First-principles data

Within transition-state theory on r2SCAN+rVV10, SiCl4 adsorbed on dehydrated amorphous SiO2 with 1.4 free OH groups per nm² and strained, exposed Si atoms (surface cell area 1.45 nm², p = 10 Pa) (remark: not checked against measurements; one patch of a glass that a learned potential made; the slab has a lower form) is found to have a common logarithm of the fraction of sites occupied by the intact molecule at equilibrium at 250 °C, disregarding reactions of -7.3.
gaseous Se(tBu)Cl⁻ (doublet, anion of: (tert-butyl)chloroselenium) was studied in ωB97X-D3(BJ), where its zero-point vibrational energy equals 3.338 eV.
An O atom (bonded to 2 In and 2 Ga at 1.88 to 2.27 Å) in amorphous In-Ga-O with In:Ga = 1:1 (quenched, defect-free, sample ID 4) was studied in HSE06 on r2SCAN geometries (remark: such values missed their lab check; a learned potential made the glass), where its ¹⁷O quadrupole coupling C_Q (eQV_zz/h) equals -3.46 MHz.
Mo(C6H6) adsorbed on the Si-terminated (112) surface of tetragonal MoSi2 precovered with Si at 9.7 nm⁻² (slab cell with a surface area of 1.24 nm²) was studied in rev-vdW-DF2 (remark: this method missed its lab check on clean surfaces; the surface itself rearranges; the layer rearranges into a lower form than its reference; the layer has a lower arrangement that the search missed), where its formation energy relative to Mo(s), CH4(g) and H2(g) equals 4.67 eV and its E_ads − E_ads(clean surface), positive if weaker equals 0.20 eV.
Within r2SCAN, the N_{Si}-Zn_{Si} complex in diamond cubic Si (ground-state structure at each charge state q) is found to have a minimum principal component of the elastic dipole tensor for q = 0 (positive = expansive) of -19.4 eV, a middle principal value of the elastic dipole tensor Pij at q = 0 (positive = expands the crystal) of -12.5 eV and a maximum eigenvalue of the elastic dipole tensor Pij for q = 0 (positive = expansive) of -7.5 eV.
Within B3LYP-D4/C-PCM, the third transition state in the aqueous cleavage of the Si-N bond of Si(NH2)3-NHSi(NH2)3 (a cluster model of silicon nitride) by acid hydrolysis with H3O⁺ (3 further explicit waters, etchant at 1 mol/L, associative path; at this point: H transfer) is found to have a Si(central)–N(leaving) bond length of 1.751 Å and a magnitude of the imaginary frequency ν‡ of 919 cm⁻¹.
Within r2SCAN, Ge DB with Ge_2O backbonding near the Al2O3/Ge(001) interface (0.3 Å into the Ge from interface 2, the lower (001) face of Ge against Al2O3, total charge 0, reaction: Ge• + HF → Ge-F + H) (remark: one path at one site in one model; the released atom ends up bonded, not free; a doubtful saddle; no saddle lies above both ends; not checked against measurements) is found to have an ETS relative to neutral DB + HF(g) of -0.01 eV.
Within DD-PBE0, an O vacancy holding two H in amorphous In-Zn oxide (In:Zn = 1:2) (mean over sites, Fermi level at the conduction band minimum, against ½O2 and ½H2) (remark: a learned potential made the glass; not checked against measurements) is found to have an E^f (q = +2) of 2.50 eV and an E^f (q = 0) of 3.42 eV.
the fcc-Ir(111)/CsCl-structured IrAl(110) heterointerface (stacking listed from the bottom, 15:8 coincidence supercell, up to 1.9% strain, close-packed rows aligned) was studied in PBEsol + spin-orbit coupling + Landauer transport (remark: the same calculation in r2SCAN missed its lab check on sharp joins of pure metals; an idealized interface), where its specific resistance equals 4.65 fΩ m², its mean electron reflection probability for incidence from the lower Ir equals 91.4 %, its mean electron reflection probability for incidence from the upper IrAl equals 51.2 % and its Landauer conductance per unit cross-sectional area equals 0.1532 ×10¹⁵ S/m².
interstitial O near the interface of SiO2 on Si(001) under 1.5% biaxial compression (6.0 Å into the amorphous SiO2 from interface 1, bonded to 2 Si at charge 0, bonded to 2 Si at charge -2, Fermi level at the VBM of Si, against O2 molecules) was studied in r2SCAN (remark: one site in one model; the defect moves or rebonds away from this site; not checked against measurements), where its defect formation energy E_f for q = 0 equals 1.13 eV.
an isolated Fe⁰–Se⁰ atom pair (lowest electronic state found, relative to the separated-atom limit) was studied in scalar-relativistic CCSD(T) (remark: not checked against measurements; less sure, as one determinant describes the pair poorly), where its interatomic potential at 1 Å equals 102.8 eV.
The substitutional-interstitial Al-N pair (Al on the Mo site) in Mo [#229] (supercell of 108 sites, pair distance 1.83 Å, 4 shared host neighbours, N with 5 neighbouring Mo) was studied in r2SCAN (remark: not checked against measurements; the interaction reaches far, so further shells and periodic images may matter), where its binding energy of the complex (positive if association is favoured) equals 0.723 eV.
Within rev-vdW-DF2//r2SCAN+rVV10, the reaction Cl* + SiHCl3 → H* + SiCl4 on Cl-terminated Si0.5Ge0.5(100)-(2×1) (one Cl per dimer atom) (in-plane cell area 1.22 nm²) (remark: not checked against measurements; one random arrangement of the alloy) is found to have a reaction energy from the separated reactants to the adsorbed products of -0.45 eV, an overall energy change of reaction from isolated reactants to isolated products of -0.14 eV and a desorption energy of the gaseous by-product of 0.31 eV.
Within a collision-limit estimate on CCSD(T)//PBE0-D3(BJ), the gas-phase reaction HfCl3Br → HfCl2Br + Cl (remark: not checked against measurements) is found to have a log10 of the upper-bound first-order rate constant (s⁻¹) in the high-pressure limit at 200 °C of -38.0, a log10 of the upper-bound first-order rate constant (s⁻¹) in the high-pressure limit at 300 °C of -28.4 and a log10 of the upper-bound first-order rate constant (s⁻¹) in the high-pressure limit at 400 °C of -21.6.
Within r2SCAN with HSE06 band edges, the point defect Cl_{N} in GaAl7N8 [#8] (ordered alloy, 4b site with 3 Al and 1 Ga nearest neighbors at an average distance of 1.90 Å, chemical potentials set to those of the pure elements) (remark: a lower state may be missing; not converged with the cell's size; not checked against measurements) is found to have a formation energy ΔEf with the Fermi level at the center of the bandgap of 3.29 eV and a favoured charge state with the Fermi energy at the middle of the band gap of 2 e.
Within r2SCAN+rVV10, H2O2 on rutile-phase SnO2(110) bearing 4.7 singly coordinated OH and 4.7 bridging OH per nm² (molecular adsorbate, areal density 0.78 nm⁻²) is found to have an E_def(surface) of 0.12 eV, an adsorbate preparation energy of 0.03 eV, an adsorbate-surface interaction energy relative to the deformed fragments of -0.81 eV, a dispersion component of the adsorption energy from the nonlocal correlation functional of -0.15 eV, a ΔZPE_ads of 0.07 eV and a maximum adsorbate vibrational wavenumber (harmonic approximation) of 3664 cm⁻¹.